First-principles data

Within r²SCAN on r²SCAN+rVV10 geometries, a surface Co atom (bonded to 7 Si, and to Cl of the adsorbate; 0.4 Å below the adsorbate-free surface's top heavy atom) beside intact adsorbed WOCl4 on clean CoSi2(111) surface with Si–Co–Si trilayer termination (0.91 nm⁻² coverage) (remark: partly dissociated, with a bond stretched by over 18%; at best metastable, as a reacted form is lower) is found to have a ground-state Bader charge of Co of -0.70 e and a Bader charge of Co with the core hole (hole charge included) of -0.47 e. Within r²SCAN, Co_i in amorphous Zn2SiO4 (q = +1, average of the lowest-energy sites of the cells) (remark: a learned potential made the glass; charge or spin leaves the guest in some cells) is found to have a Bader partial charge of cobalt of 1.15 e and a total magnetic moment of 3 Bohr magnetons. Within r²SCAN, Co_i in amorphous Ta2O5 (q = +2, average of the lowest-energy sites of the cells) (remark: a learned potential made the glass) is found to have a Bader partial charge of cobalt of 1.41 e and a total magnetic moment of 3 Bohr magnetons. A Co atom (in C11H10Co2O5; bonded to 4 C, and to 2 Pt of the surface) of the adsorbed product of the step CCTBA → CO* + C11H10Co2O5* (CCTBA dissociates at its Co-C bond) on bare Pt(111) (coverage 0.94 per nm²) was studied in r²SCAN on r²SCAN+rVV10 geometries (remark: the program warned about the relaxation's electronic state; the product may have lower forms), where its ground-state Bader charge of Co equals 0.59 e, its Bader charge of Co with the core hole (hole charge included) equals 0.41 e and its ΔN_Bader of the adsorbate (core-hole state minus ground state, overestimates charge transfer) equals 1.03. Within r²SCAN, an extra cobalt atom in organosilicate glass (SiCOH) with one methyl group per three Si (0 charge state, average over supercells) (remark: the glass is a bond-switching model) is found to have a Q_Bader(Co) at the initial minimum of the migration path of 0.84 e, a net spin moment at the start of migration of 3 Bohr magnetons, a distance from Co to its nearest atom at the start of migration of 1.74 Å and a host strain energy at the start of the migration path of 5.51 eV. A surface Co atom (bonded to H and 9 Co, and to C of the adsorbate; 0.1 Å above the adsorbate-free surface's top heavy atom) beside intact adsorbed AlEt3 on adsorbate-free Co (0001) facet (1.19 nm⁻² coverage) was studied in r²SCAN on r²SCAN+rVV10 geometries (remark: partly dissociated, with a bond stretched by over 18%; at best metastable, as a reacted form is lower), where its ground-state Bader charge of Co equals 0.07 e, its Bader charge of Co with the core hole (hole charge included) equals -0.04 e, its Co atomic spin moment (ground state) equals 1.80 Bohr magnetons and its local spin moment ms(Co) with the core hole present equals 0.50 Bohr magnetons. Co on Ag's site in Ag (Fm-3m) was studied in r²SCAN, where its partial charge on cobalt from Bader analysis equals 0.32 e, its magnetic moment on the Co atom equals 2.01 Bohr magnetons and its minimum Co-Ag distance equals 2.86 Å.